Simulation summary

Within DFT-r2SCAN, FeBa2O5 (space group I4mm, #107) (ferromagnetic alignment) is found to have a calculated Eg of 0.00 eV.